First-principles data

With r2SCAN+rVV10, we obtain for a surface Al atom (bonded to 6 Ru and 3 Al, and to C and Mo of the adsorbate; level with the adsorbate-free surface's top heavy atom; one of 2 alike) beside intact adsorbed Mo(CO)6 on bare RuAl(110) (coverage 1.00 per nm²) (remark: at best metastable, as a reacted form is lower) a minimum Al–Ru bond length of 2.52 Å, a longest Al–Ru bond length of 2.66 Å, a smallest bonded Al–Al distance of 2.91 Å, a longest Al-Al bond distance of 2.98 Å, an Al(surface)-C(adsorbate) bond distance of 2.35 Å and an Al(surface)-Mo(adsorbate) bond distance of 2.83 Å.